At the r2SCAN with HSE06 band edges level, Br on Se's site in YSeF in P21/m (site 2e at 0.16 0.25 0.99) (remark: further charges may be stable) shows a no. of unpaired e⁻ (charge +1) of 0.00 and a no. of unpaired e⁻ (charge 0) of 1. According to r2SCAN+rVV10 with HSE06 band edges, a H-site vacancy (V_H) in C19H13BrO3S in P-1 (2i site at (0.44, 0.95, 0.29)) (remark: further charges may be stable) has a (0/-1) thermodynamic transition level above the valence band edge of 2.35 eV and a (0/-1) thermodynamic transition level below the conduction band edge of 1.17 eV.